Simulation summary

1. ScPt3Ge [P4mm]: HISS density of states within about 0.2 eV of the Fermi level 0.310 states/eV per atom
2. FePSe4 [#12]: rev-vdW-DF2 density of states within about 0.2 eV of the Fermi level 0.455 states/eV per atom, spin polarisation near the Fermi level -62.99 %, largest spin moment on one atom 0.945 μB
3. Ni7Mg [#225]: TM density of states within about 0.2 eV of the Fermi level 1.104 states/eV per atom, spin polarisation near the Fermi level -64.35 %, largest spin moment on one atom 0.519 μB
4. AlLiF6 [#148], keeping the AlAgF6 lattice: WC (remark: doubtful: a missing or small moment may come from starting with too little spin, or none) density of states within about 0.2 eV of the Fermi level 1.169 states/eV per atom
5. Ca8Co [Fm-3m], +1.5% uniaxial strain along [110], other dimensions held: HSE12s (remark: doubtful) density of states within about 0.2 eV of the Fermi level 0.617 states/eV per atom
6. B2 TiRu: r²SCAN density of states within about 0.2 eV of the Fermi level 0.222 states/eV per atom, mean Fermi velocity 7.463 10⁵ m/s
7. PbZnTe2 [#38]: HSE06 density of states within about 0.2 eV of the Fermi level 0.344 states/eV per atom
8. Fe2CoPt3Ni2 [#160]: PBEsol density of states within about 0.2 eV of the Fermi level 1.009 states/eV per atom, spin polarisation near the Fermi level -54.02 %, largest spin moment on one atom 2.824 μB
9. Nb3Sb2 [#166]: PBEsol density of states within about 0.2 eV of the Fermi level 0.694 states/eV per atom
10. Pb2NbO4 [#139], keeping the Ba2NbO4 lattice: WC density of states within about 0.2 eV of the Fermi level 0.422 states/eV per atom
11. Co5Ni3Pt2 [#38]: optPBE-vdW density of states within about 0.2 eV of the Fermi level 1.034 states/eV per atom, spin polarisation near the Fermi level -70.13 %, largest spin moment on one atom 1.754 μB
12. YPd5Se [#123], under uniaxial strain of -1.5% in the [001] direction: v2-sregTM (remark: doubtful: the k-mesh, or the interpolation on it, may be too coarse) density of states within about 0.2 eV of the Fermi level 0.463 states/eV per atom
13. SrAg2Sn3 [P6/mmm]: TPSS density of states within about 0.2 eV of the Fermi level 0.352 states/eV per atom
14. In3BN2P2 [#156], -3.6% (0001) biaxial strain: TPSS density of states within about 0.2 eV of the Fermi level 0.136 states/eV per atom
15. CuSi [#71]: PBEsol density of states within about 0.2 eV of the Fermi level 0.258 states/eV per atom, mean Fermi velocity 8.453 10⁵ m/s
16. Pb2HgSnTe4 [#10]: HSE06 density of states within about 0.2 eV of the Fermi level 0.140 states/eV per atom
17. Au5In [#155]: PBEsol density of states within about 0.2 eV of the Fermi level 0.302 states/eV per atom
18. Ti2Ag5 [#139], under uniaxial strain of -1.5% in the [100] direction: PBEsol density of states within about 0.2 eV of the Fermi level 0.441 states/eV per atom, energy relative to the unstrained cell 1.537 meV/atom, uniaxial stress, positive in tension -1.847 GPa
19. CaNi3Si2 [P6/mmm], +1% biaxial strain in the (10-10) plane: PBEsol density of states within about 0.2 eV of the Fermi level 0.629 states/eV per atom, energy relative to the unstrained cell 2.351 meV/atom, mean in-plane stress, positive in tension 2.810 GPa
20. Mo5V [#12]: PBEsol density of states within about 0.2 eV of the Fermi level 0.542 states/eV per atom
21. Re3Ge [#139], keeping the Mn3Ge lattice: LDA (VWN) density of states within about 0.2 eV of the Fermi level 0.821 states/eV per atom, mean Fermi velocity 5.333 10⁵ m/s
22. KPbTa2O6 [#225], under uniaxial strain of +2% in the [110] direction: OFR2 density of states within about 0.2 eV of the Fermi level 0.246 states/eV per atom
23. Zr5Rh4Co [#123], keeping the Ti5Rh4Co lattice: rMS-RPBEl density of states within about 0.2 eV of the Fermi level 0.829 states/eV per atom
24. Ti2MoCu6 [#191], under 4.5 GPa: PBEsol density of states within about 0.2 eV of the Fermi level 0.376 states/eV per atom